Simulation summary

| Compound | Space group | System | Theory | Remark | Result | experimental value |
|---|---|---|---|---|---|---|
| HfZrO4 | P2_1 | P_i defect, alloy with an ordered atomic arrangement | r2SCAN with HSE06 band edges | a lower state may be missing; the host's gap may be too narrow | transition level ε(3+/+) measured from the VBM 3.29 eV; transition level ε(3+/+) measured down from the CBM 2.42 eV; transition level ε(+/−) measured from the VBM 3.72 eV; transition level ε(+/−) measured down from the CBM 1.99 eV | - |
| argutite (GeO2) | - | Ru_i defect | r2SCAN with HSE06 band edges | a lower state may be missing; less sure for a partly filled d or f shell; an unsure finite-size correction; the host's gap may be too narrow | transition level ε(4+/3+) measured from the VBM 0.73 eV; transition level ε(4+/3+) measured down from the CBM 3.03 eV; transition level ε(3+/2+) measured from the VBM 1.30 eV; transition level ε(3+/2+) measured down from the CBM 2.46 eV | - |
| baddeleyite (ZrO2) | - | N_i defect | G₀W₀@r2SCAN + r2SCAN relaxation energies | a lower state may be missing; a charge may not be stable; the host's gap may be too narrow; not converged with the cell's size; not checked against measurements | transition level ε(0/−) measured from the VBM 2.53 eV | - |
| HfO2 | Pca2_1 | V_Hf defect, overall spin moment 1 μB when the defect charge is -1, 0 μB when it is -2 | r2SCAN | this method missed its lab check | transition level ε(−/2−) measured from the VBM 1.09 eV; transition level ε(−/2−) measured down from the CBM 3.84 eV | - |
| wurtzite AlN | P6_3mc | O_N–Li_Al pair, most stable geometry for each charge state | r2SCAN | not checked against measurements | transition level ε(0/−) measured from the VBM 0.80 eV; pressure coefficient of ε(0/-1) − E_V 0 meV/GPa; pressure derivative of the (0/-1) level depth below the conduction-band minimum 42 meV/GPa | - |
| alpha-GaN | - | Mg_Ga defect | HSE06 | may be too deep; the host's gap may be too narrow; not checked against measurements | transition level ε(0/−) measured from the VBM 0.33 eV; transition level ε(0/−) measured down from the CBM 2.88 eV | GaN (P63mc): defect level above the valence band 225 meV (for Mg, acceptor), defect level below the conduction band 0.355 eV (for Mg, trap from generic Mg-related defect, not the shallow acceptor) |
| added Mo atom in a-Ga2O3 | - | lowest-energy site per supercell, averaged over supercells | HSE06 on r2SCAN geometries | not checked against measurements; a learned potential made the glass | transition level ε(5+/4+) measured from the VBM 1.35 eV | - |
| vacancy of S in unsupported monolayer SnS in the puckered phase | - | - | r2SCAN+rVV10 + spin-orbit coupling | such values missed their lab check | transition level ε(+/0) measured from the VBM 0.50 eV; transition level ε(+/0) measured down from the CBM 1.28 eV; charge-state transition energy E(+1/0) on the absolute vacuum scale -4.46 eV; transition level ε(0/−) measured from the VBM 1.57 eV; transition level ε(0/−) measured down from the CBM 0.22 eV; charge-state transition energy E(0/-1) on the absolute vacuum scale -3.39 eV | - |